Compound; System; Method; Remark; Result
N penetration into Ir(111); nitrogen coverage 1.7 nm⁻², from the most favorable site on the surface to the most favorable one at most 2.15 Å beneath it; rev-vdW-DF2; -; "energy barrier for the entire pathway, neglecting zero-point vibrational energy 2.06 eV; ZPE correction to the activation energy 0 eV; frequency prefactor evaluated at 300 °C 5.9e+12 s⁻¹"
an O vacancy near the interface of monoclinic HfO2(001) on amorphous SiO2; 0.7 Å into the monoclinic HfO2 from interface 1, at a site bonded to 2 Hf; hybrid DFT (HSE06); one site in one model; "net spin polarization N↑ − N↓ in charge state 0 0.00 μB; minimum Hf–Hf distance across the vacancy (q = 0) 3.24 Å"